{"formula": "MoSSe", "case": "ultrathin sheet, strained +3% along both in-plane axes", "xc": "DFT-PBEsol", "directionally averaged hole effective mass (harmonic mean) [mₑ]": 2.409, "energy relative to the unstrained structure [meV/atom]": 24.19, "mean in-plane 2D stress (positive = tensile) [N/m]": 4.247}
{"formula": "InSc3N4", "sg": "P-6m2", "case": "+0.75% shear strain between [11-20] and [0001]", "xc": "PBE+D3(BJ)-ATM", "directionally averaged hole effective mass (harmonic mean) [mₑ]": 0.302, "energy relative to the unstrained structure [meV/atom]": 0.263, "shearing stress [GPa]": 0.830}